formula, system, method, remark, result
a 2-atom Pd cluster on bare β-Si3N4(0001), "lowest form found, unreacted with the surface", rev-vdW-DF2, "the same calculation in r2SCAN+rVV10 missed its lab check; the surface is metastable, as it has a lower form", binding energy per atom against isolated adatoms (positive if bound) 0.02 eV; energy to detach one atom as an isolated adatom 0.05 eV; energy per atom relative to the bulk metal -0.05 eV; binding energy per atom against free atoms (positive if bound) 4.07 eV
Ge-H scission by F⁻(aq) (SiGe model cluster: Ge(SiH₃)₃-H), "3 further explicit waters, etchant at 1 mol/L, direct path with no adduct", ωB97M-V/SMD//B3LYP-D4, this method missed its lab check; a lower path may exist; ωB97M-V's barriers for Ge and SiGe are far above those from measured etch rates, gas-phase electronic part of the Gibbs energy barrier at 25 °C 80.2 kJ/mol; continuum solvation part of the Gibbs energy barrier at 25 °C 50.8 kJ/mol; zero-point part of the Gibbs energy barrier at 25 °C -3.1 kJ/mol; thermal enthalpy part of the Gibbs energy barrier at 25 °C -0.3 kJ/mol
a-InGaZnO (In:Ga:Zn = 4:2:3), "In atom (bonded to 4 O; to 5 O without the defect; 2.38 Å from the defect) at an O vacancy with one H 3.5 Å away (charge -1; as H on metal; the missing O was bonded to 3 In and 1 Zn; the metals nearest to the vacant site are In at 1.9 Å, In at 2.2 Å, In at 2.2 Å, In at 2.4 Å and Zn at 2.9 Å)", LAK on r2SCAN geometries, "such values missed their lab check, which had only other elements; a learned potential made the glass; it may ionize in a larger cell; metals trap two of the electrons, and in HSE06 such forms are almost never as stable as charge +1", quadrupole coupling C_Q of ¹¹⁵In 167 MHz
HF₂⁻-induced splitting of SiF₃-OSi(OH)₃ (SiO₂ model cluster) at its Si–O bond under aqueous conditions, "6 further explicit waters, etchant at 1 mol/L, associative path", ωB97M-V/SMD//B3LYP-D4, this method missed its lab check, gas-phase electronic part of the Gibbs energy barrier at 25 °C 80.6 kJ/mol; continuum solvation part of the Gibbs energy barrier at 25 °C -39.5 kJ/mol; zero-point part of the Gibbs energy barrier at 25 °C -9.2 kJ/mol; thermal enthalpy part of the Gibbs energy barrier at 25 °C 2.3 kJ/mol; entropic (-TΔS) part of the Gibbs energy barrier at 25 °C -5.7 kJ/mol